r²SCAN-L run on AgAcPH [P4/nmm], +2.4% shear, axes [100] and [001] finished: computed band gap Eg = 0.3 eV